Calculated properties

According to hybrid DFT (HSE06), the neutral point defect v$_{Fe}$ in triclinic Fe$_4$Pt$_4$Ni$_5$ in P$\bar{1}$ (26-atom cell, chemical potentials of the pure elements) (remark: doubtful: it includes the strain energy of another functional's geometry) has an E$_{form}$ of 2.07 eV.

According to DFT (PBEsol), the neutral point defect Sr$_{Ca}$ in cubic Sr$_2$Ca$_6$IrPd in Fm$\bar{3}$m (40-atom cell, chemical potentials of the pure elements) has an E$_{form}$ of 0.16 eV.

According to HSE06+D3, monoclinic SnGeSSe$_3$ in P2$_1$/m has an atomic volume of 24.3 A^3/atom.

According to DFT (PBEsol), the point defect Al$_{Ga}$ in monoclinic Y$_2$GaTe in C2/c (site fraction 1/10) has a density of electronic states g(E) within roughly 0.4 eV on either side of the Fermi level of 0.603 states/eV per atom.

At the HSE12s+SOC level, MgTa3B8 in P6/mmm shows a density of electronic states g(E) within roughly 0.4 eV on either side of the Fermi level of 0.206 states/eV per atom.

At the DFT (r2SCAN) level, a neutral Ca vacancy (site 2 of 3) in Ca5VO6 in C2/m (36-atom cell) (remark: not the ground state) shows an average outward relaxation of the first-neighbor shell around the defect of 0.186 angstrom and a maximum atomic displacement in the host lattice of 0.331 angstrom.

According to SevenNet-0 (machine-learned potential), a neutral Ba vacancy in BaAgSi in Immm (24-atom cell, from the pure elements) has an E$_{form}$ of 2.58 eV.

At the hybrid DFT (HSE06) level, hexagonal MgLaSn in P6$_3$/mmc shows a density of electronic states g(E) within roughly 0.4 eV on either side of the Fermi level of 0.227 states/eV per atom.

According to hybrid DFT (HSE06), the tetragonal La$_3$Cu$_2$Zn(110) surface in P4/mmm (film 7.7 angstroms in thickness) has a density of electronic states g(E) within roughly 0.2 eV on either side of the Fermi level of 0.752 states/eV per atom.

According to MACE-MPA-0 (machine-learned potential), Pd4Cd2Ag3 in Immm has a S-wave velocity of the polycrystalline material of 1.875 km/s and a Debye temperature derived from elastic moduli of 242.8 K.

At the r2SCAN+rVV10 level, the point defect Hf$_{Ti}$ in tetragonal Ti$_2$TaSn in P4$_2$/mmc (site fraction 1/16) shows a density of electronic states g(E) within roughly 0.4 eV on either side of the Fermi level of 1.302 states/eV per atom.

According to DFT (LDA), tetragonal Hf$_5$Fe$_2$Au in I4/mcm has a density of electronic states g(E) within roughly 0.4 eV on either side of the Fermi level of 0.899 states/eV per atom.

According to hybrid DFT (HSE06), Ba4SbTe2Br in I4/mmm has a calculated bandgap energy of 1.23 eV.

At the OFR2 level, the neutral point defect v$_{Li}$ in cubic LiLuNiGe in F$\bar{4}$3m (32-atom cell, chemical potentials of the pure elements) (remark: doubtful: it includes the strain energy of another functional's geometry) shows an E$_{form}$ of -0.04 eV.

According to hybrid DFT (HSE06), the (001) face of monoclinic K$_2$IrBr$_6$ (potassium hexabromoiridate) in C2/m (film 17.8 angstroms in thickness) has an ionization potential of 6.52 eV.

At the DFT (PBEsol) level, the neutral point defect Se$_{Cr}$ in rhombohedral Cr$_3$Se$_8$ in R$\bar{3}$ (33 atoms per supercell) shows a density of electronic states g(E) within roughly 0.4 eV on either side of the Fermi level of 0.298 states/eV per atom, a spin polarization around the Fermi energy of -38.14 %, a total magnetic moment per cell of 20 μB and a largest local magnetic moment (spin contribution) of 2.733 μB.

At the r2SCAN+D3(BJ)-ATM level, the point defect Pt$_{Zn}$ (6-fold site) in tetragonal dizinc titanate (site fraction 1/8) shows a substitution energy E$_{sub}$ of 4.13 eV.

According to hybrid DFT (HSE06), RhPt2CuNi4 in I4/mmm has a density of electronic states g(E) within roughly 0.4 eV on either side of the Fermi level of 0.409 states/eV per atom, a spin polarization around the Fermi energy of -35.19 % and a largest local magnetic moment (spin contribution) of 1.194 μB.

According to DFT (r2SCAN), InGaSe3 in C2/m has a hole conductivity effective mass (directional harmonic mean) of 0.866 mₑ.

According to hybrid DFT (HSE06), the tetragonal CoPtNi$_3$(110) surface in I4mm (film 5.5 angstroms in thickness) (remark: doubtful: it includes the strain energy of another functional's geometry) has a specific surface energy of 1.56 J m-2.

At the r2SCAN+D3(BJ)-ATM level, Li substituting for Cd (site 2 of 4) in MgCd4S2Se3 in Cm (1 in 12) shows a calculated widest gap in the density of states around E$_F$ of 1.608 eV and a calculated HOMO-LUMO energy gap ΔE$_{HL}$ of 0.000 eV.

At the DFT (PBEsol) level, the point defect Pd$_{Sc}$ in rock-salt scandium(III) nitride (site fraction 1/16) shows a substitution energy E$_{sub}$ of 6.13 eV.

At the HSE12 level, BeSnPBi in Cc shows a calculated bandgap energy of 0.58 eV.

According to DFT (PBEsol), the rhombohedral Co$_2$NiCu(11$\bar{2}$0) surface in R3m (film 3.7 angstroms in thickness) has a density of electronic states g(E) within roughly 0.2 eV on either side of the Fermi level of 1.120 states/eV per atom, a spin polarization around the Fermi energy of -70.11 % and a largest local magnetic moment (spin contribution) of 1.908 μB.